First-principles data

Q: What does DFT (PBEsol) give for the Σ39 (111) twist grain boundary in diamond-cubic Si (remark: from thin grains and few k-points, so it can be tenths of an eV off)?
A: The E$_{HO}$ − E$_{VBM}$(bulk) is -0.11 eV and the energy of the lowest empty state relative to the bulk conduction-band edge is 0.13 eV.

Q: What does r2SCAN meta-GGA give for the ($\bar{1}$12) twin boundary in the monoclinic phase of ZrO$_2$ (remark: from thin grains and few k-points, so it can be tenths of an eV off; the two grains' band edges are offset, which narrows the gap; a lower structure may exist; may depend on the cell's size)?
A: The E$_{HO}$ − E$_{VBM}$(bulk) is 0.12 eV and the energy of the lowest empty state relative to the bulk conduction-band edge is 0.01 eV.

Q: What does DFT (PBEsol) give for the Σ75 (7-51)[11-2] symmetric tilt grain boundary in diamond-cubic C (remark: from thin grains and few k-points, so it can be tenths of an eV off; the cell has a built-in field)?
A: The E$_{HO}$ − E$_{VBM}$(bulk) is -0.16 eV and the energy of the lowest empty state relative to the bulk conduction-band edge is 0.13 eV.

Task: estimate the DFT (PBEsol) result for the Σ17 (410)[001] symmetric tilt boundary of a rock-salt MgO bicrystal (remark: from thin grains and few k-points, so it can be tenths of an eV off).
Answer: E$_{HO}$ − E$_{VBM}$(bulk) 0.00 eV and energy of the lowest empty state relative to the bulk conduction-band edge -1.09 eV

Task: estimate the r2SCAN meta-GGA result for the Σ19 (331)[1-10] symmetric tilt grain boundary in diamond-cubic Ge (remark: from thin grains and few k-points, so it can be tenths of an eV off).
Answer: E$_{HO}$ − E$_{VBM}$(bulk) -0.09 eV and energy of the lowest empty state relative to the bulk conduction-band edge -0.16 eV